Calculated properties

## [Sr(C3H2O4)(H2O)7] species in an aqueous medium, square antiprismatic, singlet, ligand bound by 1 carboxyl O; ligand, in any protonation state: malonate
B3LYP-D4/C-PCM with no outer waters results
Sr–O(carboxyl) distance: 2.547 Å
shortest strontium–water bond length: 2.625 Å
d_max(Sr–OH2): 2.663 Å